Simulation summary

According to PBEsol, CsSc12Hf8B4S18 in #25 has a V/N of 18.0 Å^3/atom.
At the r2SCAN level, the (001) surface of Ta5Ru6Sn in P2/m shows a surface energy σ of 1.82 J m⁻².